Computed values

With RPBE ΔSCF on r2SCAN+rVV10 geometries, we obtain for a surface Rh atom (bonded to 9 Rh, and to C of the adsorbate; 0.1 Å above the adsorbate-free surface's top heavy atom; one of 4 alike) beside intact adsorbed dicobalt hexacarbonyl tert-butylacetylene on bare Rh(111) surface (coverage = 1.01/nm2) (remark: its lab check passed, but had no case like this; at best metastable, as a reacted form is lower) a Rh 3d5/2 core-level binding energy relative to EF (calibrated against one experimental peak) of 307.01 eV and a Rh 3d5/2 binding energy shift relative to the substrate peak of -0.21 eV.